Calculated properties

[r2SCAN ΔSCF on r2SCAN+rVV10 geometries] bare (111)-oriented platinum surface, F atom (bonded to Pt of the surface; F-surface Pt 2.03 Å) of reacted ClF3 (split into ClF (on Pt) and 2 × F (on Pt)), coverage = 0.94/nm2 (remark: its lab check passed, but had no case like this; other products may be lower): F 1s BE (vs. EF, one-point calibration to experiment) = 681.93 eV
[HSE06 ΔSCF on r2SCAN+rVV10 geometries] hydroxylated anatase TiO2 (001) facet with 4.7 singly coordinated OH groups per nm², F atom (bonded to Hf) of intact adsorbed HfF4, coverage = 0.78/nm2 (remark: its lab check passed, but had no case like this; the real surface's full reconstruction is left out): BE(F 1s) relative to E_vac of the surface prior to adsorption (single-line experimental calibration) = 689.69 eV
[HSE06 ΔSCF on r2SCAN+rVV10 geometries] (2×1)-reconstructed Ge(100) surface with one Ge–OH and one Ge–H per dimer, all Ge–OH on the same side of the row, F atom (in C5H2F6O2; bonded to C; one of 6 alike) of reacted hexafluoroacetylacetone (enol) (turned into C5H3F6O3 (with OH from the slab, on Ge)), coverage = 0.78/nm2 (remark: its lab check passed, but had no case like this; other products may be lower): BE(F 1s) relative to E_vac of the surface prior to adsorption (single-line experimental calibration) = 692.49 eV
[PBEsol ΔSCF on r2SCAN+rVV10 geometries] amorphous HfO2 surface at a coverage of 6.7 OH per nm², F atom (bonded to C) of intact adsorbed CH2F2, coverage = 0.84/nm2 (remark: its lab check passed, but had no case like this; one small patch, and a learned potential made the glass): BE(F 1s) relative to E_vac of the surface prior to adsorption (single-line experimental calibration) = 692.53 eV
[r2SCAN ΔSCF on HSE06 geometries] bilayer of a-Al2O3 on top of a-SiO2, added F atom (bonded to 2 Al at 1.90 to 1.91 Å with an angle of 169°; 2.9 Å into the amorphous Al2O3 from the interface) at an O vacancy with added 2 F (charge 0; 1.8 Å into the amorphous Al2O3 from the interface) in a stack (remark: atoms' shifts narrowly missed their lab check; one small model of the interface; includes a wider rearrangement of the stack): F 1s photoelectron binding energy Eb (from the a-Al2O3 valence-band top, scale anchored to one experimental line) = 684.70 eV
[r2SCAN ΔSCF on r2SCAN+rVV10 geometries] bare h-La2O3(0001), F atom (bonded to 2 La of the surface) of reacted F2 (split into 2 × F (on La)), coverage = 0.83/nm2 (remark: its lab check passed, but had no case like this; other products may be lower; a little less sure, as it converged slowly): BE(F 1s) relative to E_vac of the surface prior to adsorption (single-line experimental calibration) = 688.26 eV
[PBEsol ΔSCF on r2SCAN+rVV10 geometries] clean (001)-oriented C54 TiSi2 surface, F atom (bonded to C, and to Ti of the surface) of intact adsorbed octafluorocyclobutane, coverage = 0.64/nm2 (remark: its lab check passed, but had no case like this; the thin slab distorts; the surface is metastable, as it has a lower form; at best metastable, as a reacted form is lower): F 1s BE (vs. EF, one-point calibration to experiment) = 688.53 eV
[r2SCAN ΔSCF on r2SCAN+rVV10 geometries] bare a-Al2O3, F atom (in F5W; bonded to W; one of 3 alike) of reacted WF6 (split into F5W (on Al and O) and F (on Al)), coverage = 0.90/nm2 (remark: its lab check passed, but had no case like this; one small patch, and a learned potential made the glass; other products may be lower; less sure, as electrons probably drifted into a level that the hole pulls down): BE(F 1s) relative to E_vac of the surface prior to adsorption (single-line experimental calibration) = 691.99 eV